Calculations on a substitutional N impurity at the O site paired with a substitutional Si impurity at the Ga site in Ga1 In1 O4 Zn1 in #10 (Ga and Zn ordered in rows, charge +1, spin 1/2, on the O site with 2 Ga and 2 Zn at a mean 2.03 Å, about C1 symmetry, nucleus: Ga with 4 O at 1.86 to 2.15 Å and 1 N at 1.99 Å, 1.99 Å from the atom with the most spin) with HSE06 yield a nuclear quadrupole coupling constant (NQCC) of gallium-69 of 12.5 MHz, an electric field gradient asymmetry parameter of 0.22, a net spin within the atom's Voronoi cell of -0.008 electrons, a s-projected spin magnetization within the atom's PAW sphere of -0.006 electrons, an atomic p spin population ρ_p (PAW sphere) of -0.009 electrons and a N_d↑ − N_d↓ in the atom's PAW sphere of 0.002 electrons.

With PBEsol on HSE06 geometries, we obtain for Ga on the N site in Ga1 N1 (charge +2, spin 1, about C3v symmetry, nucleus: Ga with 4 N at 1.92 to 1.95 Å, 5.01 Å from the atom with the most spin, mean of 6 alike) a nuclear quadrupole coupling constant (NQCC) of gallium-69 of -9.08 MHz and a net spin within the atom's Voronoi cell of 0.009 electrons.

With r2SCAN on HSE06 geometries, we obtain for a substitutional Mn impurity at the Ga site in β-Ga2O3 in #12 (charge +1, spin 3/2, on the Ga site with 6 O at a mean 2.00 Å, about Cs symmetry, nucleus: Ga with 4 O at 1.82 to 1.89 Å, 3.31 Å from the atom with the most spin) a nuclear quadrupole coupling constant (NQCC) of gallium-69 of 16.6 MHz and a net spin within the atom's Voronoi cell of 0.003 electrons.

With HSE06, we obtain for a substitutional Ga impurity at the Ti site in rutile TiO2 in #136 (charge 0, spin 1/2, about C1 symmetry, nucleus: Ga with 6 O at 1.93 to 2.04 Å, part of the defect, 2.04 Å from the atom with the most spin) a nuclear quadrupole coupling constant (NQCC) of gallium-69 of -8.45 MHz, an electric field gradient asymmetry parameter of 0.17, a net spin within the atom's Voronoi cell of -0.006 electrons, a s-projected spin magnetization within the atom's PAW sphere of -0.003 electrons and an atomic p spin population ρ_p (PAW sphere) of -0.006 electrons.